## PHF2 (P212121), -2.25% biaxial strain in the (001) plane
rev-vdW-DF2 results
E_strained − E_unstrained: 1.159 meV per atom
average in-plane stress (σ_xx + σ_yy)/2 (tensile > 0): -0.614 GPa

## Ge7C (P3m1)
PET-OMAD-S (machine-learned potential) results
E_form: 0.32 eV atom⁻¹